Computed values

crystal	space group	theory	formation energy [eV/atom]
Sr2AgO2I	R-3m	SCAN	-2.12
Tl2SeCl4Br2	#139	LDA	-0.92
Ni5CuIn4 intermetallic	#123	MACE-MPA-0 (machine-learned potential)	-0.07
Pb4SSe2Te	#10	PET-OMAD-S (machine-learned potential)	-0.47